When Hf5Sn4 (P63/mcm) is calculated with r²SCAN+rVV10, the magnetic moment per atom is 0.00 μ_B/atom.
We ran r²SCAN+rVV10 on KAg3TiSe4 (P-43m) and found that its volumetric mass density is 4.72 g/cm³, its formation energy with respect to competing phases is 35 meV/atom and its cohesive energy is 3.65 eV/atom.
We ran r2SCAN on SrScF5 (C2/c, monoclinic) and found that its magnetic moment per atom is 0.00 μ_B/atom.
We ran r²SCAN+rVV10 on Lu2RhTl (P4/mmm, tetragonal) and found that its ΔHf is -0.70 eV/atom.